At the r²SCAN level, Ga₂IrLi (space group Fm-3m, cubic) shows a calculated density of 10.27 g/cc, a cohesive energy of the solid of 4.13 eV atom⁻¹ and a density of states at the Fermi level of 0.36 per eV per atom. At the r2SCAN+U level, Fe₂O(SO₄)₂(OH)·H₂O (space group P1, triclinic) shows a calculated density of 2.74 g/cc and a ΔE vs. competing phases of 111 meV atom⁻¹. At the r²SCAN level, NiSr₂Si₃ (space group P6/mmm, hexagonal) shows a calculated density of 3.97 g/cc, a cohesive energy of the solid of 4.27 eV atom⁻¹ and a density of states at the Fermi level of 0.37 per eV per atom. According to r²SCAN, RuAsPo (space group P2₁/c, monoclinic) has a calculated density of 10.04 g/cc, a ΔE vs. competing phases of -53 meV atom⁻¹ and a cohesive energy of the solid of 4.09 eV atom⁻¹. At the r²SCAN level, Ni₂CoMgB₂ (space group P6₂, hexagonal) shows a calculated density of 6.31 g/cc, a ΔE vs. competing phases of -12 meV atom⁻¹, a cohesive energy of the solid of 5.03 eV atom⁻¹ and a density of states at the Fermi level of 0.32 per eV per atom. According to r²SCAN, Cs2Se (space group Pbca) has a calculated density of 4.16 g/cc, a ΔE vs. competing phases of 34 meV atom⁻¹ and a cohesive energy of the solid of 2.55 eV atom⁻¹. When Cs2Se (phase not stated) is measured, the density is 4.39 g/cm³ (pycnometric) and the cohesive energy is 2.85 eV per atom (heats of formation). According to r²SCAN, FeMn₂ (space group P-3m1, trigonal) has a calculated density of 6.97 g/cc, a ΔE vs. competing phases of 68 meV atom⁻¹, a cohesive energy of the solid of 3.64 eV atom⁻¹ and a density of states at the Fermi level of 0.80 per eV per atom. At the r2SCAN+rVV10 level, Mg₂Gd (space group Fd-3m, cubic) shows a calculated density of 4.32 g/cc, a ΔE vs. competing phases of -10 meV atom⁻¹, a cohesive energy of the solid of 2.75 eV atom⁻¹ and a density of states at the Fermi level of 0.75 per eV per atom. According to r²SCAN, KBaZn2P2 (space group P63/mmc) (no spin) has a calculated density of 4.19 g/cc, a cohesive energy of the solid of 2.80 eV atom⁻¹ and a density of states at the Fermi level of 0.33 per eV per atom. According to r2SCAN+U, CaNi2Cl6 (space group Fddd) has a calculated density of 3.05 g/cc and a ΔE vs. competing phases of 57 meV atom⁻¹. According to GGA-PBE, Cr₂GdB₆ (space group Immm, orthorhombic) has a calculated density of 6.53 g/cc, a ΔE vs. competing phases of -5 meV atom⁻¹, a cohesive energy of the solid of 6.07 eV atom⁻¹ and a density of states at the Fermi level of 0.44 per eV per atom. According to GGA-PBE, Al₃Ni (space group Pnma, orthorhombic) has a calculated density of 3.94 g/cc, a ΔE vs. competing phases of -24 meV atom⁻¹, a cohesive energy of the solid of 4.17 eV atom⁻¹ and a density of states at the Fermi level of 0.29 per eV per atom. Measurements on it find a density of 4 g/cm³. At the r2SCAN+U level, alpha-VO₅S shows a calculated density of 3.50 g/cc. When it is measured, the density is 3.36 g/cm³ (α, powder, X-ray density). At the r2SCAN+rVV10 level, RuRbBr₆ (space group R-3m, rhombohedral) shows a calculated density of 4.49 g/cc and a cohesive energy of the solid of 2.77 eV atom⁻¹. According to LAK, LiMgP (space group Fddd) has a calculated density of 1.90 g/cc. At the r2SCAN+rVV10 level, rock-salt MnO shows a calculated density of 5.53 g/cc and a cohesive energy of the solid of 5.07 eV atom⁻¹. When it is measured, the density is 5.44 g/cm³ (manganosite) and the cohesive energy is 915.1 kJ/mol, or 4.742 eV per atom (298 K). According to r2SCAN+rVV10, ReGaBeO₆ (space group P2₁, monoclinic) has a calculated density of 5.18 g/cc, a ΔE vs. competing phases of 45 meV atom⁻¹ and a cohesive energy of the solid of 5.61 eV atom⁻¹. At the r2SCAN+rVV10 level, Os₂KO₆ (space group I4₁22, tetragonal) shows a calculated density of 6.73 g/cc, a ΔE vs. competing phases of 40 meV atom⁻¹, a cohesive energy of the solid of 5.24 eV atom⁻¹ and a density of states at the Fermi level of 0.24 per eV per atom. At the r2SCAN+rVV10 level, SnSrTl₂S₄ (space group P2₁2₁2, orthorhombic) shows a calculated density of 5.65 g/cc and a cohesive energy of the solid of 3.80 eV atom⁻¹. According to r²SCAN, MnCu₂Ba₂O₂Te₂ (space group I4/mmm, tetragonal) has a calculated density of 6.58 g/cc and a cohesive energy of the solid of 4.36 eV atom⁻¹. According to r²SCAN, BeNi₄Sc (space group Cmmm, orthorhombic) has a calculated density of 6.74 g/cc, a ΔE vs. competing phases of 53 meV atom⁻¹, a cohesive energy of the solid of 4.77 eV atom⁻¹ and a density of states at the Fermi level of 0.62 per eV per atom. According to r²SCAN, Be₄KAs₃ (space group R-3m, rhombohedral) (no spin) has a calculated density of 3.59 g/cc and a cohesive energy of the solid of 3.39 eV atom⁻¹. At the r²SCAN level, PtRb₂As₂ (space group Cmcm, orthorhombic) shows a calculated density of 5.54 g/cc and a cohesive energy of the solid of 3.20 eV atom⁻¹. According to r2SCAN+rVV10, Ba₂PH (space group R-3m, rhombohedral) has a calculated density of 4.22 g/cc, a ΔE vs. competing phases of 68 meV atom⁻¹ and a cohesive energy of the solid of 3.57 eV atom⁻¹. At the r2SCAN+rVV10 level, PbSe₂ (space group I4/mcm, tetragonal) shows a calculated density of 7.56 g/cc, a ΔE vs. competing phases of 31 meV atom⁻¹, a cohesive energy of the solid of 3.25 eV atom⁻¹ and a density of states at the Fermi level of 0.01 per eV per atom. At the r²SCAN level, CoMgGe₂ (space group Cmcm, orthorhombic) shows a calculated density of 6.30 g/cc, a ΔE vs. competing phases of 63 meV atom⁻¹, a cohesive energy of the solid of 3.67 eV atom⁻¹ and a density of states at the Fermi level of 0.33 per eV per atom. According to r²SCAN, NiCeBC (space group P4/nmm, tetragonal) has a calculated density of 7.34 g/cc, a ΔE vs. competing phases of -6 meV atom⁻¹, a cohesive energy of the solid of 6.11 eV atom⁻¹ and a density of states at the Fermi level of 0.94 per eV per atom. According to GGA-PBE, Cu₂CaLiAs₂ (space group P6₃/mmc, hexagonal) has a calculated density of 5.22 g/cc, a ΔE vs. competing phases of -7 meV atom⁻¹, a cohesive energy of the solid of 3.35 eV atom⁻¹ and a density of states at the Fermi level of 0.27 per eV per atom. According to r2SCANh, GaTiCu₂ (space group Fm-3m, cubic) has a calculated density of 7.69 g/cc. According to r²SCAN, Sr₂PO₄F (space group I-42d, tetragonal) has a calculated density of 4.08 g/cc, a ΔE vs. competing phases of 61 meV atom⁻¹ and a cohesive energy of the solid of 5.73 eV atom⁻¹. At the r²SCAN level, Li2HgO2 (space group I4/mmm) shows a calculated density of 5.86 g/cc, a ΔE vs. competing phases of -128 meV atom⁻¹ and a cohesive energy of the solid of 3.34 eV atom⁻¹. According to r²SCAN, SrTl₂O₂ (space group P-3m1, trigonal) has a calculated density of 8.23 g/cc, a ΔE vs. competing phases of -32 meV atom⁻¹ and a cohesive energy of the solid of 3.95 eV atom⁻¹.